G0W0@ωB97X-D3(BJ)//ωB97X-D3(BJ) run on gaseous CHClBrI, name: bromochloroiodomethane (remark: not checked against measurements) finished: E_B of occupied level 9 (numbered from the HOMO, degenerate levels grouped) = 20.3 eV, E_B of occupied level 10 (numbered from the HOMO, degenerate levels grouped) = 22.7 eV, E_B of occupied level 11 (numbered from the HOMO, degenerate levels grouped) = 25.2 eV, E_B of occupied level 12 (numbered from the HOMO, degenerate levels grouped) = 27.7 eV